First-principles data

Q: What does r2SCAN give for Os on Hf's site in monoclinic HfO2 [P21/c] (net spin 2 μB at charge +2 and 3 μB at charge +1)?
A: The mass-weighted displacement ΔQ between the charge states (+2/+1) is 4.42 amu^½ Å and the largest displacement of an atom between the charge states (+2/+1) is 0.42 Å.

Q: What does HISS give for substitutional Pd on the Si site in beta-trisilicon tetranitride (N↑ − N↓ equivalent to 2 μB at q = -2 and 1 μB at q = -3)?
A: The mass-weighted displacement ΔQ between the charge states (-2/-3) is 3.73 amu^½ Å and the largest displacement of an atom between the charge states (-2/-3) is 0.32 Å.

Q: What does r2SCAN give for substitutional Ag in diamond-cubic germanium [Fd-3m] (N↑ − N↓ equivalent to 0 μB at q = +1 and 1 μB at q = 0) (remark: the spin is unsure; depends on the cell's size)?
A: The mass-weighted displacement ΔQ between the charge states (+1/0) is 1.91 amu^½ Å and the largest displacement of an atom between the charge states (+1/0) is 0.07 Å.

Q: What does HSE06 give for the complex formed by substitutional B on the Si site and H in an interstitial position in low quartz (silicon dioxide) (N↑ − N↓ equivalent to 1 μB at q = -1 and 0 μB at q = -2) (remark: one charge is never the lowest (negative U); it has rearranged away from the named sites; the pair isn't bound at some charges)?
A: The mass-weighted displacement ΔQ between the charge states (-1/-2) is 4.27 amu^½ Å and the largest displacement of an atom between the charge states (-1/-2) is 0.63 Å.

Task: estimate the DD-r²SCAN result for B in an interstitial position in elemental silicon-I (N↑ − N↓ equivalent to 1 μB at q = 0 and 0 μB at q = -1) (remark: one charge is never the lowest (negative U)).
Answer: mass-weighted displacement ΔQ between the charge states (0/-1) 2.09 amu^½ Å and largest displacement of an atom between the charge states (0/-1) 0.25 Å

Q: What does HISS give for Co in an interstitial position in sapphire (aluminium oxide) (N↑ − N↓ equivalent to 1 μB at q = 0 and 0 μB at q = -1) (remark: one charge is never the lowest (negative U))?
A: The mass-weighted displacement ΔQ between the charge states (0/-1) is 6.83 amu^½ Å and the largest displacement of an atom between the charge states (0/-1) is 0.70 Å.

Task: estimate the HISS result for substitutional Re on the Ga site in hexagonal gallium(III) nitride (N↑ − N↓ equivalent to 0 μB at q = +4 and 1 μB at q = +3) (remark: an unsure charge correction).
Answer: mass-weighted displacement ΔQ between the charge states (+4/+3) 1.51 amu^½ Å and largest displacement of an atom between the charge states (+4/+3) 0.07 Å

Q: What does r2SCAN give for substitutional Cl on the C site in 4H-carborundum (C(h) site, total magnetization 1 μ_B (q = +2) and 0 μ_B (q = +1)) (remark: the spin is unsure)?
A: The mass-weighted displacement ΔQ between the charge states (+2/+1) is 0.86 amu^½ Å and the largest displacement of an atom between the charge states (+2/+1) is 0.11 Å.